Calculated properties

## Ba2Ti2Fe2As4O in I4/mmm
r2SCAN results
enthalpy of formation: -1.3 eV per atom

## Y<sub>4</sub>Te<sub>2</sub>SeS<sub>4</sub> in No. 12, at 600 K
r²SCAN+rVV10 results
lattice heat conductivity: 1.5 W/(m·K)
isotopically pure lattice thermal conductivity: 1.5 W/(m·K)
lattice thermal conductivity κ<sub>L</sub> for 100 nm grains: 1.2 W/(m·K)
lattice thermal diffusivity α<sub>L</sub>: 0.94 mm²/s
heat capacity at constant volume (C<sub>v</sub>): 1.54 MJ/(m³ K)
anharmonic phonon linewidth as a percentage of phonon frequency (weighted by heat capacity): 4.2

## SrB<sub>4</sub>O<sub>7</sub> in No. 31
r2SCAN results
remark: signs depend on the cell's orientation
Pockels tensor component r<sub>13</sub>: -0.83 pm/V
Pockels tensor component r<sub>51</sub>: -0.58 pm/V
Pockels tensor component r<sub>23</sub>: -0.51 pm/V
Pockels tensor component r<sub>42</sub>: -0.35 pm/V
Pockels tensor component r<sub>33</sub>: 0.20 pm/V

## Pb<sub>3</sub>Li<sub>14</sub>Cs<sub>2</sub>O<sub>14</sub> in No. 71
r2SCAN results
average on-site force constant of Cs: 56 N/m
average on-site force constant of Li: 84 N/m
average on-site force constant of Pb: 341 N/m
average on-site force constant of O: 144 N/m

## Tl2Sr(SeO4)2 in R-3m, electrons
HSE06 with spin–orbit coupling results
thermopower at 900 K for a doping level of 1e+18 cm⁻³: -696 μV/K
thermopower at 900 K for a doping level of 1e+19 cm⁻³: -499 μV/K
thermopower at 900 K for a doping level of 1e+20 cm⁻³: -305 μV/K
thermopower at 900 K for a doping level of 1e+21 cm⁻³: -139 μV/K

## Nb<sub>2</sub>CuO<sub>6</sub> in No. 2, at 300 K
r2SCAN results
frequency at 50% cumulative lattice thermal conductivity: 74 cm-1
frequency at 90% cumulative lattice thermal conductivity: 282 cm-1

## AgLa<sub>5</sub>S<sub>8</sub> in No. 82, electrons
r²SCAN with spin–orbit coupling results
largest ratio of power factor to scattering time at 300 K: 3.7 ×10¹⁰ W/(m K² s)
largest ratio of power factor to scattering time at 600 K: 9.8 ×10¹⁰ W/(m K² s)
largest ratio of power factor to scattering time at 900 K: 18 ×10¹⁰ W/(m K² s)

## RuP<sub>2</sub>O<sub>7</sub> in No. 2, at 600 K
r2SCAN results
lattice heat conductivity: 3.8 W/(m·K)
isotopically pure lattice thermal conductivity: 3.8 W/(m·K)
lattice thermal conductivity κ<sub>L</sub> for 100 nm grains: 3.0 W/(m·K)
lattice thermal diffusivity α<sub>L</sub>: 1.3 mm²/s
heat capacity at constant volume (C<sub>v</sub>): 2.81 MJ/(m³ K)
anharmonic phonon linewidth as a percentage of phonon frequency (weighted by heat capacity): 2.9

## Pd<sub>2</sub>ThSi<sub>2</sub> in No. 139
r2SCAN results
remark: without LO-TO splitting
top zone-centre optical mode: 411 cm-1

## LuCsSe<sub>2</sub> in No. 166, at 300 K
r²SCAN+rVV10 results
frequency at 50% cumulative lattice thermal conductivity: 46 cm-1
frequency at 90% cumulative lattice thermal conductivity: 96 cm-1

## SnInSe in No. 164, at 300 K
r²SCAN+rVV10 results
frequency at 50% cumulative lattice thermal conductivity: 34 cm-1
frequency at 90% cumulative lattice thermal conductivity: 68 cm-1

## MgBa<sub>4</sub>Ge<sub>2</sub>N<sub>6</sub> in No. 70
HSE06 results
high-frequency dielectric constant ε<sub>∞</sub>: 5.25
refractive index (RI): 2.29
double refraction: 0.096
reflectance R (hν < E<sub>g</sub>): 0.154
α<sub>el</sub>: 33.7 Å³ per formula unit